Task: estimate the DFT-r2SCAN result for Ni3Sn-type LaAl$_{3}$ (space group P6$_{3}$/mmc, No. 194).
Answer: net magnetic moment μ 0.00 μB per atom

Q: What does DFT-r2SCAN give for IrSbTe (space group Pca21)?
A: The net magnetic moment μ is 0.00 μB per atom.

Q: What does r2SCAN+U give for Li$_{2}$MoO$_{3}$ (space group C2/m, No. 12)?
A: The net magnetic moment μ is 0.00 μB per atom.

Task: estimate the DFT-r2SCAN result for BaCa$_{2}$P$_{2}$ (space group P-3m1, No. 164).
Answer: net magnetic moment μ 0.00 μB per atom

Task: estimate the r2SCANh result for gamma-CuBr (space group F-43m, No. 216).
Answer: net magnetic moment μ 0.00 μB per atom

Task: estimate the r2SCAN+rVV10 result for ordered Hf$_{0.5}$Ti$_{0.5}$Se$_{2}$ (space group P-3m1, No. 164).
Answer: net magnetic moment μ 0.00 μB per atom

Q: What does r2SCAN+U give for CoNbCl6 (space group P312) (remark: the magnetic order is undecided)?
A: The net magnetic moment μ is 0.00 μB per atom.

Task: estimate the r2SCAN0 result for CsBeF3 (space group Pm-3m).
Answer: net magnetic moment μ 0.00 μB per atom

Task: estimate the DFT-r2SCAN result for BeSiN2 (space group Cmmm).
Answer: net magnetic moment μ 0.00 μB per atom

Q: What does DFT-r2SCAN give for NiZrS$_{2}$ (space group C2/m, No. 12)?
A: The net magnetic moment μ is 0.00 μB per atom.

Task: estimate the DFT-PBE result for spinel-type BeP$_{2}$N$_{4}$.
Answer: net magnetic moment μ 0.00 μB per atom

Task: estimate the DFT-r2SCAN result for TlReO$_{4}$ (space group P4/nbm, No. 125).
Answer: net magnetic moment μ 0.00 μB per atom

Q: What does DFT-r2SCAN give for PbCu(OH)$_{4}$·H$_{2}$O (space group P1, No. 1)?
A: The net magnetic moment μ is 0.00 μB per atom.

Q: What does HSEsol give for Cs2NaBiCl6 (space group Fm-3m)?
A: The net magnetic moment μ is 0.00 μB per atom.

Task: estimate the DFT-PBE result for La3Pt4Zn4 (space group Immm).
Answer: net magnetic moment μ 0.00 μB per atom

Q: What does r2SCAN+rVV10 give for Bi$_{2}$CrO$_{6}$ (space group I-42m, No. 121)?
A: The net magnetic moment μ is 0.00 μB per atom.